Simulation summary

Calculations on Cd3Ca2Se4Te (Cm) ([100] axis strained by +2.25%, remaining dimensions unchanged) with CAM-B3LYP yield a theoretical smallest direct gap of 4.365 eV.
With DFT (r2SCAN), we obtain for Bi3Cs3Te2SSe3 (Cm) an energy of formation of -0.83 eV/atom.
Calculations on Rh2TaMg (P4/mmm) with DFT-PBEsol yield an elastic constant C13 of 119.1 GPa, an elastic constant C33 of 170.4 GPa, an elastic constant C44 of 79.44 GPa, a Poisson's ratio (Hill average) of 0.319, a longitudinal speed of sound in a polycrystal of 4.362 km/s and a transverse speed of sound in a polycrystal of 2.249 km/s.
With rMS-RPBEl, we obtain for Co4MoTi5 (P4/mmm) (remark: doubtful: it includes the strain energy of another functional's geometry) an energy of formation of -0.32 eV/atom.
With DFT (r2SCAN), we obtain for La6As3P (Cm) (uniaxial strain ε = +1% along [100]) a volume of 33.8 Å³/atom.
Calculations on Pt2SnS2Se4 (C2/m) with HSE06+D3(BJ) yield a theoretical band gap of 0.49 eV.
With DFT (r2SCAN), we obtain for CuV3 (Pm-3n) a density of 6.980 g/cm³, a mean distance to the nearest neighbour of 2.413 Å, a lattice constant a of 4.687 Å and a mean distance from the Cu site to its 12 nearest neighbours of 2.620 Å.
Calculations on LaYRu2Co2B4 (C222) with DFT (r2SCAN) yield an energy of formation of -0.51 eV/atom.